- ReCl3 in R-3m, S substituting for Cl (site 3 of 3), 1 in 18: HISS (remark: doubtful: the cells may be in different spin or electronic states, so their differences needn't come from the stated change) theoretical widest gap near the Fermi level 1.850 eV, theoretical gap between filled and empty levels 1.850 eV, largest spin moment on one atom 0.930 μB
- Mg2Mo3O8 in P63mc, Mn substituting for Mo, 1 in 6: DD-r²SCANH (remark: doubtful: a label or description may not fit the structure that was computed) theoretical widest gap near the Fermi level 1.757 eV, theoretical gap between filled and empty levels 1.757 eV, net spin moment of the cell 1 μB, largest spin moment on one atom 2.360 μB
- LiNaS in P4/nmm, #129, Pb on the Na site, x_Pb = 6.25%: HSE theoretical widest gap near the Fermi level 2.163 eV, theoretical gap between filled and empty levels 1.155 eV, net spin moment of the cell 1 μB, largest spin moment on one atom 0.315 μB
- GeSiO4 in Cm, #8, B on the Ge site, x_B = 25%: LDA theoretical widest gap near the Fermi level 4.204 eV, theoretical gap between filled and empty levels 0.192 eV
- Ga3Al5P4As4 in R3m, neutral Al-on-Ga antisite (next to 1 As and 3 P), 48-atom cell: B3LYP theoretical widest gap near the Fermi level 2.322 eV, theoretical gap between filled and empty levels 2.322 eV
- MgSiO3 post-perovskite: DD-r²SCANH theoretical widest gap near the Fermi level 9.000 eV, theoretical gap between filled and empty levels 9.000 eV [experimental value: MgSiO3 (enstatite, Pbca): band gap 8.8 eV (300 K, normal-incidence specular reflectance)]
- MgBa2O3 in C2/c, #15, S on the O site (site 1 of 4), 1 in every 12 substituted: r²SCAN theoretical widest gap near the Fermi level 3.969 eV, theoretical gap between filled and empty levels 3.969 eV
- SnMgRbCs in Amm2, #38, Sb on the Sn site (site 1 of 2), 1 in every 8 substituted: HSE theoretical widest gap near the Fermi level 0.207 eV, largest spin moment on one atom 0.043 μB
- Ga4Al3N7 in R3m, O substituting for N (site 1 of 7), 14.3% O: HSE theoretical widest gap near the Fermi level 1.428 eV, theoretical gap between filled and empty levels 0.000 eV
- MnKCl3 in I4/mcm, #140, neutral K vacancy, 30-atom host supercell: RS-DDH theoretical widest gap near the Fermi level 2.946 eV, theoretical gap between filled and empty levels 0.955 eV, net spin moment of the cell 1 μB, largest spin moment on one atom 4.489 μB
- TaFeMn2O6 in R3, #146: r²SCANh theoretical widest gap near the Fermi level 1.964 eV, theoretical gap between filled and empty levels 1.964 eV, largest spin moment on one atom 4.334 μB
- TlAuBr4 in C2/m, #12: HSE theoretical widest gap near the Fermi level 2.026 eV, theoretical gap between filled and empty levels 1.506 eV
- B1 CdS, Er on the Cd site, 1 in every 16 substituted: r²SCAN0 (remark: doubtful) theoretical widest gap near the Fermi level 1.083 eV, theoretical gap between filled and empty levels 0.000 eV, net spin moment of the cell 2.75 μB, largest spin moment on one atom 2.700 μB [experimental value: undoped CdS (hexagonal, P63mc): band gap 2.42 eV]
- ZnHg2Se3 in P3m1, #156, I on the Se site (next to 4 Hg), 1 in every 12 substituted: HSE theoretical widest gap near the Fermi level 0.303 eV, theoretical gap between filled and empty levels 0.000 eV
- TaAgO3 in R-3c, #167, neutral Ag vacancy, 40-atom host supercell: PBE0 (remark: doubtful: the k-mesh, or the interpolation on it, may be too coarse) theoretical widest gap near the Fermi level 3.381 eV
- α-HgS, Ir on the Hg site, 1 in every 12 substituted: DSH theoretical widest gap near the Fermi level 1.553 eV, theoretical gap between filled and empty levels 1.553 eV, net spin moment of the cell 1 μB, largest spin moment on one atom 0.614 μB [experimental value: undoped HgS (red, P3121): band gap 2.07 eV]